Formula  System  Method  Remark  Isotropic ¹¹⁵In hyperfine coupling [MHz]  Principal ¹¹⁵In hyperfine value (smallest in size) [MHz]  Principal ¹¹⁵In hyperfine value (middle in size) [MHz]  Principal ¹¹⁵In hyperfine value (largest in size) [MHz]
amorphous In-Ga-Zn-O (In:Ga:Zn = 4:1:1)  In atom (neighbours O at 2.07, 2.08, 2.16, 2.18, 2.51 and 2.60 Å; nearest metal Zn at 3.01 Å; 6.13 Å from the defect) at an O vacancy holding one H (charge 0; as H on metal; the missing O was bonded to 3 In; nearest metals In at 1.9 Å, In at 2.3 Å, In at 2.8 Å, In at 3.1 Å and Ga at 3.1 Å)  HSE06 on r2SCAN geometries  not checked against measurements; a learned potential made the glass; the structure isn't a minimum in HSE06; this method's Ga and In couplings were 30 to 70% too small in two measured radicals; the isotropic part lacks core polarization; this form is never the stable one in HSE06  75.9  73.7  73.9  79.9